Simulation summary

| crystal | space group | method | mobility of electrons at 900 K by AMSET [cm²/(V s)] | peak power factor with electrons at 900 K by AMSET [μW/(cm K²)] | Seebeck coefficient with 10¹⁹ electrons per cm³ at 900 K by AMSET [μV/K] | peak figure of merit with electrons at 900 K for an assumed lattice | mobility of electrons at 900 K by AMSET along the second-best axis [cm²/(V s)] | rate at which polar phonons scatter electrons in the pure crystal at 900 K [per ps] |
|---|---|---|---|---|---|---|---|---|
| CaCu2O4 | I41/a, No. 88 | AMSET without the carriers' screening of phonons (r2SCAN's bands fitted to HSE06's, with spin-orbit coupling) | 3 | 7.6 | -520 | 0.56 | 4 | 198.9 |